Computed values

Compound & Symmetry & Case & Method & Remark & Surface energy [J/m²] \\
\hline
Na6MgSn2 & C2/m & (001) surface, 9.2 Å film & HSE & doubtful: it includes the strain energy of another functional's geometry & 0.24 \\